First-principles data

formula & case & method & H-Si distance (bond that the reaction breaks) [Å] & H-Si Mayer bond order (bond that the reaction breaks) & Mo-H distance (bond that the reaction forms) [Å] & Mo-H Mayer bond order (bond that the reaction forms) & Mo-Si distance (bond that the reaction forms) [Å] & Mo-Si Mayer bond order (bond that the reaction forms) \\
\hline
the reactant complex of the gas-phase reaction MoCp2 + SiH(OSiH3)3 → MoH(Si(OSiH3)3)Cp2 & triplet; second reactant: a molecular model of a hydride; surface modeled: silica & ωB97X-D3(BJ) & 1.47 & 0.97 & 3.73 & 0.00 & 4.30 & 0.02 \\